We ran PBE on the strontium gallium tantalum oxide Sr$_{2}$GaTaO$_{6}$ [I4/m, No. 87] (biaxially strained by +0.5% in the (001) plane) (remark: doubtful) and found that its hole effective mass m$_{h}$* harmonically averaged over directions is 1.536 m0.
We ran GFN1-xTB (tight binding) on Mo$_{4}$SSe$_{7}$ [P3m1, No. 156] (biaxially strained by -1.5% in the (0001) plane) (remark: doubtful: it relaxed to a cell whose proportions differ from the given one's by over 8%) and found that its hole effective mass m$_{h}$* harmonically averaged over directions is 1.514 m0, its strain energy per atom is 4.492 meV/atom and its average in-plane stress (σ$_{xx}$ + σ$_{yy}$)/2 (tensile > 0) is -2.476 GPa.
We ran PBEsol on the indium gallium nitride InGaN$_{2}$ [P$\bar{4}$m2, No. 115] (remark: doubtful: the gap is so narrow that the bands may be inverted) and found that its hole effective mass m$_{h}$* harmonically averaged over directions is 0.109 m0.
When GaAlBN3 [P3m1] (at 1.5 GPa) is calculated with GLLB-SC, the hole effective mass m$_{h}$* harmonically averaged over directions is 0.800 m0.
We ran WC on the hafnium zirconium titanium oxide HfZrTi$_{2}$O$_{8}$ [Pm, No. 6] (remark: doubtful) and found that its hole effective mass m$_{h}$* harmonically averaged over directions is 1.197 m0.
We ran PBEsol on GeSi$_{2}$O$_{6}$ [C222, No. 21] (biaxially strained by -0.8% in the (010) plane) (remark: doubtful) and found that its hole effective mass m$_{h}$* harmonically averaged over directions is 2.914 m0.
When Al$_{3}$P$_{2}$As [P3m1, No. 156] ((0001)-plane biaxial strain: +2.4%, cell clamped out of plane) is calculated with PBE, the hole effective mass m$_{h}$* harmonically averaged over directions is 0.291 m0, the strain energy per atom is 14.06 meV/atom and the average in-plane stress (σ$_{xx}$ + σ$_{yy}$)/2 (tensile > 0) is 4.159 GPa.
When Cd2SnSiO6 [R3] (-2.4% biaxial strain in the (10-10) plane) is calculated with PBEsol (remark: doubtful), the hole effective mass m$_{h}$* harmonically averaged over directions is 2.598 m0 and the strain energy per atom is 11.06 meV/atom.
When Ba2CaTeO6 [Fm-3m] (at 3 GPa) is calculated with PBE (remark: doubtful), the hole effective mass m$_{h}$* harmonically averaged over directions is 1.551 m0.
We ran r2SCAN on a sheet of SiP (+1% equibiaxial in-plane strain) and found that its hole effective mass m$_{h}$* harmonically averaged over directions is 1.459 m0.
We ran rSCAN on SnGeSi$_{2}$O$_{8}$ [Imm2, No. 44] (+0.5% strain applied along the [010] axis) and found that its hole effective mass m$_{h}$* harmonically averaged over directions is 1.386 m0.
When the mercury zinc sulfide HgZnS$_{2}$ [Cm, No. 8] is calculated with GLLB-SC, the hole effective mass m$_{h}$* harmonically averaged over directions is 0.299 m0.